{"formula": "PtCo2", "sg": "Fd-3m", "case": "parallel spin alignment", "xc": "DFT (r2SCAN)", "D(E) averaged from about 0.2 eV below to about 0.2 eV above EF [states/eV per atom]": 0.966, "near-EF spin polarization [%]": -71.18, "largest single-site spin moment (m_max) [μ_B]": 2.037}